* non-polar orthorhombic HfO2 (space group Pbcn) doped with 6.25 cat.% Pb and charge-balanced by oxygen vacancies on 3.12% of oxygen sites, fully relaxed Hf30Pb2O62 supercell, one special quasi-random structure: HSE06 on r2SCAN+rVV10 geometries (remark: not checked against measurements) calculated energy band gap (counting any defect levels) 4.49 eV
* a 4-layer stack of BN in Ab Bc Ab Bc stacking, sites lettered from the bottom, anions in capitals: optB86b-vdW (remark: not checked against measurements) calculated energy band gap 4.33 eV